monoclinic Be4TeS3 [Pm] was studied in r2SCAN+D3(BJ), where its hole mass (harmonic mean over directions) equals 0.368 m_e, its highest zone-centre vibration of the computed cell equals 648.4 cm⁻¹ and its energy of mixing from BeTe and BeS in the R-3m structure equals 50.42 meV/atom.

Within DFT-PBEsol, orthorhombic ZrV5Ga2N2 [Amm2] is found to have a volume of 12.4 Å³/atom.

Within DFT-PBEsol, EuC2 [I4/mmm] (+3% biaxial strain in the (001) plane) is found to have a lowest optical phonon at the zone centre (negative if imaginary) of 203.7 cm⁻¹.

Within DFT-PBEsol, tetragonal ZnAlBS4 [I-4] is found to have a hole mass (harmonic mean over directions) of 1.089 m_e, a shear modulus (Hill average) of 33.25 GPa, a Young's modulus (Hill average) of 85.32 GPa, an elastic constant C11 of 98.70 GPa and an elastic constant C12 of 35.29 GPa.